Simulation summary

Ba2ZnWO6 (barium zinc tungstate) (Fm-3m) by PET-OMAD-S (machine-learned potential) → isotropic shear modulus μ (Hill approximation) 58.34 GPa, VRH-averaged elastic modulus E 153.0 GPa, single-crystal elastic constant C11 184.2 GPa, single-crystal elastic constant C12 110.6 GPa, single-crystal elastic constant C44 79.42 GPa, Poisson's ratio (Voigt–Reuss–Hill average) 0.311
Mg2AgAlSe4 (I-42m) by PBEsol → isotropic shear modulus μ (Hill approximation) 16.22 GPa, VRH-averaged elastic modulus E 44.22 GPa, single-crystal elastic constant C11 68.27 GPa, single-crystal elastic constant C12 48.33 GPa, single-crystal elastic constant C13 47.07 GPa